{"compound": "second intermediate in the aqueous cleavage of the Si-N bond of Si(OH)2F-NHSiH3 (a cluster model of silicon nitride) by OH⁻ with N(CH3)4⁺", "system": "3 further explicit waters, etchant at 1 mol/L, its parts already together, associative path; at this point: adduct", "method": "ωB97M-V/SMD//B3LYP-D4", "Wiberg bond index of the Si–N bond to the leaving group": 0.39, "IAO charge on the central Si atom [e]": 1.88, "q_IAO(leaving N) [e]": -0.96}
{"compound": "gas-phase ion-pair formation e⁻ + ZrCl3(hmds) → ZrCl2(hmds)⁺ (rearranged) + Cl⁻ + e⁻", "system": "hmds: bis(trimethylsilyl)amido", "method": "r2SCAN-D4//ωB97X-D3(BJ)", "remark": "not checked against measurements", "0 K thermochemical limit for the reaction [eV]": 7.01}
{"compound": "cubic diamond (C)", "system": "Ti substitutional, charge +1, spin 1/2, about C1 symmetry, nucleus: C with 3 C at 1.46 to 1.53 Å and 1 Ti at 1.81 Å, 1.81 Å from the atom with the most spin, the lower in isotropic coupling's size of 2 such", "method": "r2SCAN on HSE06 geometries", "remark": "in a test radical the isotropic part was over 25% off the all-electron value", "¹³C isotropic hyperfine parameter a_iso [MHz]": 15.4, "dipolar part of the ¹³C hyperfine interaction, (A∥ − A_iso)/2 [MHz]": 14.0}
{"compound": "wurtzite polymorph of Zn0.67Mg0.33O with Se substituting for 8.33 of every 100 anions", "system": "0 GPa, one Zn32Mg16O44Se4 quasirandom supercell, spatially uniform +P to −P switching through P6_3/mmc", "method": "DFT (r2SCAN)", "remark": "the same calculation in r2SCAN+rVV10 missed its lab check; real films switch at far lower fields", "theoretical intrinsic coercivity from the steepest slope of the polarization-reversal path, forward [MV/cm]": 22.4, "backward intrinsic coercive field (maximum-slope estimate from the switching path) [MV/cm]": 19.7}
{"compound": "bare Ru(0001)", "system": "band of the C-C stretch of CH bonded to two C and Ru (mixed with the bend of CH bonded to two C and Ru; the 2nd highest in wavenumber of 4 such; one mode per cell) at the reacting site after the step C5H5* → C5H4* + H* (earlier: Cp is adsorbed alone), 1.0 nm² cell", "method": "r2SCAN+rVV10", "remark": "not checked against measurements; the product may have lower forms", "infrared intensity per cell for polarization perpendicular to the surface [km/mol]": 0.0}
{"compound": "amorphous phase of In-Ga-Zn-O with 3:1:1 cation stoichiometry", "system": "O atom (bonded to 3 In; 3.19 Å from the defect) at interstitial H (charge -1; as H on metal; nearest metals Zn at 1.6 Å, In at 1.9 Å, In at 3.0 Å, In at 3.4 Å and In at 3.5 Å)", "method": "HSE06 on r2SCAN geometries", "remark": "such values missed their lab check; a learned potential made the glass; usually not the lowest form at this charge", "NQCC C_Q for ¹⁷O [MHz]": 3.97}
{"compound": "monoclinic HfO2(001) on amorphous SiO2", "system": "Si atom (bonded to 3 O at 1.55 Å; 2.1 Å from the defect's centre; 6.0 Å into the amorphous SiO2 from the interface) at an O vacancy (charge +2; 6.2 Å into the amorphous SiO2 from the interface) in a stack", "method": "hybrid DFT (HSE06)", "remark": "one small model of the interface; includes a wider rearrangement of the stack; atoms move off their sites", "net charge on Si from ground-state IAO population analysis [e]": 1.94}
{"compound": "diamond cubic Si", "system": "Bi substitutional neighboring a C substitutional, charge 0, spin 1/2, about C3v symmetry, nucleus: Si with 3 Si at 2.33 to 2.34 Å and 1 Bi at 2.65 Å, 4.42 Å from the atom with the most spin, mean of 3 alike", "method": "r2SCAN on HSE06 geometries", "Voronoi atomic spin population ρ [electrons]": 0.083}
{"compound": "amorphous oxide of In and Zn in the atomic ratio 1:1", "system": "O atom (bonded to 2 In and 2 Zn; 2.50 Å from the defect) at interstitial H (charge -1; as H on metal; nearest metals Zn at 1.6 Å, Zn at 1.6 Å, In at 2.9 Å, In at 2.9 Å and In at 3.2 Å)", "method": "HSE06 on r2SCAN geometries", "remark": "such values missed their lab check; a learned potential made the glass; usually not the lowest form at this charge; includes a lasting rearrangement of the glass", "NQCC C_Q for ¹⁷O [MHz]": 4.50}
{"compound": "aqueous-phase F⁻ attack that cleaves the Si–N bond of the SiN_x model cluster Si(OH)3-NHSiH3", "system": "4 added explicit waters, c(etchant) = 1 mol/L, along the associative path", "method": "ωB97M-V/C-PCM//B3LYP-D4", "remark": "this method missed its lab check; ωB97M-V's Si-N barriers are far below those from measured etch rates", "Gibbs free energy barrier at 25 °C (largest rise from the reactants or any preceding minimum) [kJ/mol]": 55.2, "per-bond log10 TST rate (rate in s⁻¹) for 1 M etchant at T = 25 °C": 3.1}
{"compound": "vapor-phase conversion of NiCl2 into NiH(CH3)Cl2 via CH4 oxidative addition", "method": "transition-state theory with Eckart tunneling on ωB97M-V//ωB97X-D3(BJ)", "remark": "this method missed its lab check on rates; needs a change of spin, so may be far slower; may be far slower at low pressure; a path in another spin may be far faster", "log10(k_∞/cm³ molecule⁻¹ s⁻¹) at 100 °C on the triplet surface": -50.0, "log10(k_∞/cm³ molecule⁻¹ s⁻¹) at 200 °C on the triplet surface": -41.5, "log10(k_∞/cm³ molecule⁻¹ s⁻¹) at 300 °C on the triplet surface": -35.9, "log10(k_∞/cm³ molecule⁻¹ s⁻¹) at 400 °C on the triplet surface": -31.9}
{"compound": "amorphous oxide of Ga and Zn in the atomic ratio 1:2", "system": "O atom (bonded to 2 Ga and 1 Zn; 3.40 Å from the defect) at interstitial H (charge -1; as a hydroxyl; nearest metals Ga at 2.3 Å, Zn at 2.4 Å, Zn at 2.6 Å, Zn at 2.7 Å and Zn at 3.0 Å)", "method": "LAK on r2SCAN geometries", "remark": "such values missed their lab check; a learned potential made the glass; metals trap two of the electrons, and in HSE06 such forms are almost never as stable as charge +1; includes a lasting rearrangement of the glass", "NQCC C_Q for ¹⁷O [MHz]": -3.88}